| formula | space group | system | theory | remark | result | experimental value |
|---|---|---|---|---|---|---|
| Cd$_2$HgZnS$_4$ | Cm, No. 8 | - | r2SCAN+rVV10 | doubtful: it includes the strain energy of another functional's geometry | formation energy from the elements -0.67 eV atom⁻¹ | - |
| Sc$_2$InGaO$_6$ | R3, No. 146 | ε_[0001] = -1%, uniaxial | DFT (PBE) | - | conduction-band effective mass 0.39 m_e | - |
| Co$_2$GeSi | P2$_1$, No. 4 | ε_[100] = +2%, uniaxial | DFT (PBEsol) | - | cell volume per atom 11.3 Å^3/atom | - |
| Al$_2$PSb | P$\bar{4}$m2, No. 115 | ε_[100] = -2.4%, uniaxial | PET-OMat-S (machine-learned potential) | - | strain energy 4.239 meV atom⁻¹; uniaxial stress (+ tensile, − compressive) -2.311 GPa | - |
| Si$_4$C$_3$Ge | P3m1, No. 156 | - | rev-vdW-DF2 | - | cell volume per atom 13.3 Å^3/atom | - |
| ZrSn$_3$Se$_8$ | P$\bar{3}$m1, No. 164 | (0001) biaxial strain, ε = +1.5% | rVV10 | - | strain energy 3.788 meV atom⁻¹; average in-plane stress (tensile positive) 1.469 GPa | - |
| W$_3$MoSe$_3$Te$_5$ | Pm, No. 6 | ε_[010] = -0.8%, uniaxial | r2SCAN+D3(BJ) | - | unit-cell parameter a 6.188 angstrom; lattice constant b 3.377 angstrom; unit-cell parameter c 13.89 angstrom; density ρ 8.732 g/cm3; average nearest-neighbor distance ⟨d$_{NN}$⟩ 2.628 angstrom; shortest Se–X distance (X in the first shell) 2.506 angstrom | - |
| In$_3$SbSe$_6$ | - | 2D form | HSE03 | doubtful | electron affinity 5.41 eV | - |
| Mn$_2$AuGe | P4/mmm, No. 123 | - | DFT (PBE) | - | density ρ 10.05 g/cm3; average nearest-neighbor distance ⟨d$_{NN}$⟩ 2.716 angstrom; unit-cell parameter a 3.244 angstrom; unit-cell parameter c 5.957 angstrom; avg. NN distance at the Ge site (10 neighbors) 2.754 angstrom | - |
| NaAsF$_4$ | R$\bar{3}$m, No. 166 | in the unit cell of NaSbF$_4$ | HSE06@PBE | - | calculated lowest direct bandgap 5.220 eV | - |
| CuZnO2 | P-6m2 | - | DFT (PBE) | doubtful: the cell is unstable against strain in DFT | elastic stiffness c11 145.5 GPa; elastic stiffness c12 156.4 GPa; elastic stiffness c13 124.1 GPa; elastic stiffness c33 173.1 GPa; elastic stiffness c44 48.48 GPa; Voigt–Reuss–Hill shear modulus 19.64 GPa | - |
| Au$_3$Cu$_3$Sn$_2$ | Amm2, No. 38 | ε_[010] = -4.5%, uniaxial | PET-OMat-S (machine-learned potential) | - | cell volume per atom 17.4 Å^3/atom | - |
| In$_2$TeSe | Cm, No. 8 | - | PBE+D3(BJ) | - | calculated lowest direct bandgap 0.614 eV | - |
| Hf$_4$WSi$_5$ | R$\bar{3}$m, No. 166 | - | DFT (PBEsol) | - | cell volume per atom 17.9 Å^3/atom | - |
| Li$_2$In$_3$Sn$_2$Pb | Pmmm, No. 47 | (001) biaxial strain, ε = -0.75% | DFT (PBE) | - | N(E$_F$) 0.435 states/eV per atom; average in-plane stress (tensile positive) -0.387 GPa | - |
| Y2TiAlO6 | Fm-3m | - | DFT (PBEsol) | doubtful | average DOS within approximately ±0.2 eV of the Fermi level 0.409 states/eV per atom | - |
| InGa$_3$O$_6$ | Cm, No. 8 | ε_[001] = -3%, uniaxial | HSE06@PBE | - | calculated energy gap 2.83 eV | (In0.25Ga0.75)2O3 (alloy): band gap = 4.55 eV (film) |
| InAl$_3$O$_6$ | R3, No. 146 | - | revTPSS | doubtful: it includes the strain energy of another functional's geometry | formation energy from the elements -2.67 eV atom⁻¹ | - |
| WTe2 | - | sheet, +1% uniaxial strain in its plane, at right angles to a shortest lattice vector | MACE-MPA-0 (machine-learned potential) | - | strain energy 0.997 meV atom⁻¹; uniaxial stress (tension positive) 0.859 N/m | - |
| SnC | P6$_3$mc, No. 186 | - | PET-OMat-S (machine-learned potential) | - | compression modulus 120 GPa | - |
| PtFe$_3$ | P2/m, No. 10 | - | optB88-vdW | - | average DOS within approximately ±0.2 eV of the Fermi level 0.734 states/eV per atom; avg. Fermi velocity v$_F$ 3.588 10⁵ m/s; degree of spin polarisation around E$_F$ -56.88 %; maximum spin magnetic moment on a single atom 2.766 Bohr magnetons | PtFe3 (ordered fcc, Pm-3m): ordered moment = 2.7 μB (for Fe) |
| Sr$_2$CaV$_2$O$_7$ | I4/mmm, No. 139 | - | PBE+U | - | unit-cell parameter a 3.945 angstrom; unit-cell parameter c 19.79 angstrom | - |
| In4Ga2P3As3 | Cm | -1.5% biaxial strain in the (001) plane, other dimensions held | optB86b-vdW | - | conduction-band effective mass 0.04 m_e | - |
| paraelectric hexagonal YMnO$_3$ | - | (10$\bar{1}$0) biaxial strain, ε = +1% | DFT (PBE) | doubtful: the cells may differ in a second way, such as a distortion that only some of them made, so their differences needn't come from the stated change | strain energy -2.166 meV atom⁻¹; average in-plane stress (tensile positive) 1.152 GPa | - |
| rock-salt LiCl | Fm$\bar{3}$m, No. 225 | (110) biaxial strain, ε = +2.4% | PBE+D2 | - | average high-frequency dielectric constant 2.971; polarization-averaged long-wavelength refractive index 1.724 | unstrained LiCl (Fm-3m): electronic permittivity = 2.7 (table mostly at 300 K), refractive index = 1.662 (at 589 nm, 298 K) |
| rock-salt HfN | Fm$\bar{3}$m, No. 225 | (001) biaxial strain, ε = -2.4% | optB88-vdW | without LO-TO splitting | highest optical phonon frequency at Γ 566 cm⁻¹ | - |
| KLaSn$_2$O$_6$ | P4/mmm, No. 123 | - | MACE-MPA-0 (machine-learned potential) | - | compression modulus 147 GPa | - |
| NiFe | C2/m, No. 12 | (001) biaxial strain, ε = -0.75% | DFT (PBEsol) | - | largest Fe–ligand distance in the first coordination shell 2.529 angstrom; strain along the (001) plane normal 0.708 % | - |
| TiBrCl | Imma | - | LAK | doubtful: it includes the strain energy of another functional's geometry | relative energy E$_{rel}$ (reference: P4/nmm ordering) -5.138 meV atom⁻¹ | - |
| CoCu$_2$Ni | Cm, No. 8 | - | optB88-vdW | - | average DOS within approximately ±0.2 eV of the Fermi level 0.945 states/eV per atom; avg. Fermi velocity v$_F$ 2.601 10⁵ m/s; degree of spin polarisation around E$_F$ -62.97 %; maximum spin magnetic moment on a single atom 1.586 Bohr magnetons | - |
| BaSr$_3$Si$_4$N$_8$ | Cm, No. 8 | (001) biaxial strain, ε = +1.5% | CHGNet 0.3.0 (machine-learned potential) | - | cell volume per atom 14.6 Å^3/atom | - |
| AlSb | P63/mmc | - | TPSS | - | formation energy from the elements 0.04 eV atom⁻¹ | AlSb (zincblende, F-43m): formation enthalpy = -50.2 kJ/mol, or -0.26 eV/atom (300 K) |